Computed values

Pb2BiI [R-3m] by DFT-PBEsol => ΔEf -0.26 eV atom⁻¹
AlHgZr2 [P4/mmm] by DFT-PBEsol => volume 19.5 A^3/atom
Cs2TlGaCl6 [P4/mmm], on the lattice of Cs2TlInCl6 by DFT-PBEsol => density of states N(E) averaged over approximately EF ± 0.2 eV 0.196 states/eV per atom
Ca2SbI [P3m1] by SCAN (remark: doubtful) => direction-averaged hole mass mh (harmonic mean) 0.840 m₀